{"compound": "AlCo5MoTa", "space_group": "Amm2", "system": "neutral cobalt-on-molybdenum antisite, 32-atom supercell", "method": "HSE", "largest local spin magnetic moment μ_spin [μB]": 2.212}
{"compound": "(001) cotunnite-type manganese(II) fluoride surface", "space_group": "Pnma", "system": "film thickness 3.4 Å", "method": "r2SCAN+rVV10", "remark": "not the ground state", "largest local spin magnetic moment μ_spin [μB]": 4.413}
{"compound": "FeCo4Ni", "space_group": "P3m1", "system": "(11-20) surface, 4.9 Å film", "method": "r²SCAN", "largest local spin magnetic moment μ_spin [μB]": 3.217}
{"compound": "FeRbS2", "space_group": "C2/m", "measured": "FeRbS2 (C2/c): ordered moment 1.83 μB (for Fe, moment slightly tilted from chain axis)", "method": "r²SCAN", "largest local spin magnetic moment μ_spin [μB]": 3.321}
{"compound": "Mn5MgSe6", "space_group": "P-62m", "method": "r²SCAN", "largest local spin magnetic moment μ_spin [μB]": 4.492}
{"compound": "MoYO3", "space_group": "Pnma", "method": "r²SCAN", "remark": "not the ground state", "largest local spin magnetic moment μ_spin [μB]": 1.911}
{"compound": "CrInS3", "space_group": "Cmc2_1", "method": "PBEsol+SOC", "largest local spin magnetic moment μ_spin [μB]": 2.903, "largest orbital moment magnitude on any atom [μB]": 0.024}
{"compound": "LaCoO3 (lanthanum cobaltite)", "space_group": "Pnma", "system": "(100) face, film thickness 8.0 Å", "method": "HSE", "largest local spin magnetic moment μ_spin [μB]": 1.897}
{"compound": "PuRb2Cl6", "space_group": "P-3m1", "method": "r²SCAN", "largest local spin magnetic moment μ_spin [μB]": 4.325}
{"compound": "K2MnHgCl6", "space_group": "P-1", "system": "(110) surface, 7.2 Å film", "method": "r2SCAN+rVV10", "remark": "not the ground state", "largest local spin magnetic moment μ_spin [μB]": 4.406}
{"compound": "Mg4Sc4CoNi", "space_group": "Cmmm", "method": "mBEEF", "remark": "doubtful", "largest local spin magnetic moment μ_spin [μB]": 1.433}
{"compound": "AmSb (americium antimonide)", "space_group": "R-3m", "method": "GGA-PBEsol", "largest local spin magnetic moment μ_spin [μB]": 6.214}
{"compound": "MnRb2I6", "space_group": "Fm-3m", "method": "PBEsol+U+SOC", "largest local spin magnetic moment μ_spin [μB]": 4.169, "largest orbital moment magnitude on any atom [μB]": 0.050}
{"compound": "NiGaO3", "space_group": "R-3", "system": "(110) surface, 8.0 Å film", "method": "HSE03", "largest local spin magnetic moment μ_spin [μB]": 0.982}
{"compound": "Cu4Ce4O4Te3S", "space_group": "I4mm", "method": "HSE", "largest local spin magnetic moment μ_spin [μB]": 0.965}
{"compound": "GaCrAg2O4", "space_group": "C2/m", "method": "DFT-LDA", "largest local spin magnetic moment μ_spin [μB]": 2.601}